Ga2Al2N3Sb (P3m1) by DFT-PBE => density 4.895 g/cm³, mean distance to the nearest neighbour 2.042 Å, lattice constant a 3.154 Å, lattice constant c 14.07 Å, mean distance from the Sb site to its 4 nearest neighbours 3.061 Å